tetragonal Al2AsSb (P-4m2, No. 115), on the lattice of Ga2AsSb
functional: PET-MAD-S 1.6 (machine-learned potential)
elastic constant C44: 44.44 GPa
Poisson's ratio (Hill average): 0.269
longitudinal speed of sound in a polycrystal: 5.115 km/s
transverse speed of sound in a polycrystal: 2.875 km/s
elastic Debye temperature: 322.4 K

orthorhombic FeCoNi2 (Pmm2, No. 25)
functional: MACE-MPA-0 (machine-learned potential)
shear modulus (Hill average): 92.92 GPa
Young's modulus (Hill average): 239.9 GPa
Poisson's ratio (Hill average): 0.291
longitudinal speed of sound in a polycrystal: 6.058 km/s
transverse speed of sound in a polycrystal: 3.289 km/s
elastic Debye temperature: 488.0 K

trigonal In6As2PSb3 (P31m, No. 157)
functional: DFT (PBE)
formation energy: -0.14 eV/atom

tetragonal Pb2CuTeO6 (I4/m, No. 87), +1% biaxial strain in the (001) plane
functional: DFT (r2SCAN)
net magnetic moment: 0.10 μB/atom

InGa3Se2S2 (P3m1), -2.25% biaxial strain in the (0001) plane
functional: PBE0
computed smallest direct gap: 3.037 eV

YSc2Al2N5 (R3m), +1.5% biaxial strain in the (10-10) plane
functional: AM05
computed band gap: 0.17 eV

tetragonal GeSi5N8 (I-4, No. 82)
functional: PET-OMat-S (machine-learned potential)
formation energy: -0.89 eV/atom

tetragonal Ni2Cu2N (P4/mmm, No. 123), +0.8% uniaxial strain along [110]
functional: DFT (PBEsol)
remark: doubtful
density of states within about 0.2 eV of the Fermi level: 0.664 states/eV per atom
spin polarisation near the Fermi level: -33.23 %

wurtzite LiCl, at 2 GPa
functional: DFT (LDA)
computed smallest direct gap: 5.979 eV
experiment: LiCl (rock salt, Fm-3m) at ambient pressure: band gap 9.4 eV (mostly low-temperature values)

orthorhombic YAlIn2N4 (Pmm2, No. 25)
functional: DFT (r2SCAN)
mean electron effective mass: 0.13 m_e

orthorhombic NbZrO4 (Pmn21, No. 31)
functional: SevenNet-l3i5 (machine-learned potential)
bulk modulus: 199 GPa

rhombohedral CdZn4S5 (R3m, No. 160), +4.5% shear strain between [0001] and [1-100]
functional: Stillinger-Weber (force field)
energy relative to the unstrained cell: 3.520 meV/atom
shear stress: 1.272 GPa